an O vacancy near the interface of amorphous SiO2 on monolayer MoS2, 7.5 Å into the amorphous SiO2 from interface 1, at a site bonded to 2 Si / r2SCAN+rVV10 (remark: one site in one model; a metastable level in HSE06; includes a wider rearrangement of the stack; not converged with the cell's size; the same calculation in HSE06 missed its lab check) / transition level above valence band of monolayer MoS2 (+2/+1): 1.06 eV
interstitial H atom close to the interface of amorphous Al2O3 with single-layer MoS2, monolayer MoS2, 0.3 Å from interface 2, O CN = 1 at q = +1, S CN = 1 at q = -1 / r2SCAN+rVV10 (remark: one site in one model; a metastable level in HSE06; the same calculation in HSE06 missed its lab check) / transition level above valence band of monolayer MoS2 (0/-1): 1.63 eV
complex of one sulfur vacancy and 2 hydrogen atoms near the interface of amorphous HfO2 on single-layer MoS2, d = 1.5 Å from interface 1 into ML MoS2 / HISS (remark: one site in one model; the passivant doesn't stay bonded at the defect; its depth differs with its charge; a broken-symmetry spin state; the same calculation in HSE06 missed its lab check) / transition level above valence band of monolayer MoS2 (+2/+1): 1.00 eV